Formula & System & Theory & Remark & Result \\
\hline
Si(110) surface with all other sites capped by H & band of the symmetric Ga-C stretch of CH3 bonded to Ga (one mode per cell) at the reacting site after the step Ga(CH3)3(g) → Ga(CH3)2* + CH3* (at two bonded surface atoms (bare Si and bare Si)), 1.3 nm² cell & r2SCAN+rVV10 & not checked against measurements; the product may have lower forms & IR intensity per cell from the dynamic dipole normal to the surface 13 km/mol \\
amorphous SiO$_2$ slab bearing 4.1 OH per square nanometer of surface & band of the twist of CH2 bonded to C and N (mixed with the bend of OH bonded to Si; the higher in wavenumber of 2 such; one mode per cell) at the reacting site after the step O-H* + SiMe3(NC4H8) → O-SiMe2(NC4H8)* + CH4, 1.5 nm² cell & r2SCAN+rVV10 & not checked against measurements; one small patch, and a learned potential made the glass; the product may have lower forms & IR intensity per cell from the dynamic dipole normal to the surface 11 km/mol \\
β-Si3N4(0001) with 6.0 NH2 and 6.0 NH per nm² & band of the scissor of NH2 bonded to Si (3 modes per cell) at the reacting site before the step N-H* + Ru(EtCp)(dmpd) → N-Ru(EtCp)* + Hdmpd (dmpd = 2,4-dimethylpentadienyl), 1.5 nm² cell & GGA-PBEsol & not checked against measurements; rough, from few k-points & total in-plane IR intensity per cell (both components added) 24 km/mol \\